DFT results

| formula | symmetry | case | theory | remark | result |
|---|---|---|---|---|---|
| rhombohedral Hg5Se2Te3 (11-20) surface | R3m | film thickness 4.6 Å | DFT-PBE | - | average nearest-neighbor distance 2.697 Å; slab thickness between the outermost nuclei 2.983 Å; shortest interatomic distance 2.621 Å |
| orthorhombic HfO2 (100) surface | Pca2_1 | film thickness 5.2 Å | DFT-PBEsol | - | average nearest-neighbor distance 1.993 Å; slab thickness between the outermost nuclei 4.490 Å; shortest interatomic distance 1.989 Å |
| LuAuSn | - | slab model of the (110) surface, t ≈ 7 Å, outermost Au atoms replaced with Li | DFT-PBE | - | average nearest-neighbor distance 2.791 Å; vertical height h between the lowest and highest atoms 7.113 Å; distance from a substituted site to the nearest host atom in the film 2.662 Å |
| monoclinic SnGe3Se2Te2 (010) surface | Cm | film thickness 10.3 Å | DFT-PBEsol | - | average nearest-neighbor distance 2.634 Å; slab thickness between the outermost nuclei 8.382 Å; shortest interatomic distance 2.419 Å |
| fcc Rh (111) surface | - | film thickness 10.9 Å | DFT-PBEsol | - | average nearest-neighbor distance 2.647 Å; slab thickness between the outermost nuclei 8.648 Å; shortest interatomic distance 2.641 Å |
| cubic MnSe (001) surface | Fm-3m | film thickness 10.5 Å | DFT-PBEsol | not the ground state | average nearest-neighbor distance 2.578 Å; slab thickness between the outermost nuclei 8.177 Å; shortest interatomic distance 2.553 Å |
| trigonal InGa2As2Sb (11-20) surface | P3m1 | film thickness 8.5 Å | DFT-r2SCAN | - | average nearest-neighbor distance 2.523 Å; slab thickness between the outermost nuclei 7.716 Å; shortest interatomic distance 2.427 Å |
| orthorhombic PtGe2 (010) surface | Pnnm | film thickness 6.2 Å | DFT-PBEsol | - | average nearest-neighbor distance 2.468 Å; slab thickness between the outermost nuclei 4.641 Å; shortest interatomic distance 2.467 Å |
| Fe2AsPTe6 | - | sheet | DFT-PBE | - | average nearest-neighbor distance 2.509 Å; vertical height h between the lowest and highest atoms 3.040 Å; lattice constant a 6.747 Å; average distance from P to the nearest atom 2.323 Å; average distance from As to the nearest atom 2.323 Å |
| Fe3Co | Cmmm | (010) surface, 4.0 Å film | DFT-PBE | - | average nearest-neighbor distance 2.394 Å; slab thickness between the outermost nuclei 1.974 Å; shortest interatomic distance 2.325 Å |
| monoclinic In3TeSeS | Cm | 2D sheet, 2 monolayers | PBE+D3(BJ) | - | average nearest-neighbor distance 2.636 Å; vertical height h between the lowest and highest atoms 14.37 Å; mean layer spacing 8.505 Å |
| InGaAlAs3 | P3m1 | (11-20) surface, 8.3 Å film | DFT-PBE | - | average nearest-neighbor distance 2.502 Å; slab thickness between the outermost nuclei 7.158 Å; shortest interatomic distance 2.465 Å |
| InN | F-43m | (110) surface, 10.6 Å film | DFT-PBEsol | - | average nearest-neighbor distance 2.115 Å; slab thickness between the outermost nuclei 8.902 Å; shortest interatomic distance 2.054 Å |
| B3 MgSe (110) surface | - | film thickness 6.3 Å | DFT-PBEsol | - | average nearest-neighbor distance 2.519 Å; slab thickness between the outermost nuclei 4.455 Å; shortest interatomic distance 2.498 Å |
| orthorhombic MoSSe | Imm2 | 2D sheet, 2 monolayers | PBE+D3(BJ) | - | average nearest-neighbor distance 2.441 Å; vertical height h between the lowest and highest atoms 9.675 Å; mean layer spacing 6.254 Å |
| Ca2CuO2Br2 | I4/mmm | sheet, 1 layer | PBE+D3(BJ) | - | average nearest-neighbor distance 2.391 Å; vertical height h between the lowest and highest atoms 6.020 Å; lattice constant a 3.846 Å |
| orthorhombic YCrO3 (100) surface | - | film thickness 8.4 Å | DFT-PBE | not the ground state | average nearest-neighbor distance 1.998 Å; slab thickness between the outermost nuclei 7.369 Å; shortest interatomic distance 1.882 Å |
| Cs5Sr2Sb3 | I4/mmm | (100) surface, 8.8 Å film | DFT-PBEsol | - | average nearest-neighbor distance 3.575 Å; slab thickness between the outermost nuclei 7.474 Å; shortest interatomic distance 3.213 Å |
| orthorhombic W3MoSi8 (010) surface | Cmmm | film thickness 7.9 Å | DFT-PBE | - | average nearest-neighbor distance 2.554 Å; slab thickness between the outermost nuclei 6.388 Å; shortest interatomic distance 2.533 Å |
| Ta3N5 | Cmcm | (001) surface, 15.5 Å film | DFT-PBE | - | average nearest-neighbor distance 1.978 Å; slab thickness between the outermost nuclei 14.33 Å; shortest interatomic distance 1.857 Å |
| cubic Al2Ru (111) surface | Fm-3m | film thickness 13.3 Å | DFT (LDA) | - | average nearest-neighbor distance 2.449 Å; slab thickness between the outermost nuclei 11.13 Å; shortest interatomic distance 2.420 Å |
| L10 CoPt (101) surface | - | film thickness 8.7 Å | DFT-PBE | - | average nearest-neighbor distance 2.567 Å; slab thickness between the outermost nuclei 6.552 Å; shortest interatomic distance 2.512 Å |
| dhcp Co (0001) surface | P6_3/mmc | film thickness 9.9 Å | DFT-PBEsol | - | average nearest-neighbor distance 2.400 Å; slab thickness between the outermost nuclei 7.851 Å; shortest interatomic distance 2.388 Å |
| WSi2 | - | slab model of the (0001) surface, t ≈ 9 Å, outermost Si atoms replaced with Sn | DFT-PBE | - | average nearest-neighbor distance 2.519 Å; vertical height h between the lowest and highest atoms 7.679 Å; distance from a substituted site to the nearest host atom in the film 2.762 Å |